DFT results

Calculations on Rb3Cs3Cd6AsP5 (P31m) (-2.25% uniaxial strain along [1-100], other dimensions held) with revPBE0 yield a theoretical minimum direct energy gap of 1.541 eV. Calculations on PbSSeSn (Pm) with DFT-HSE06 yield a theoretical minimum direct energy gap of 1.341 eV.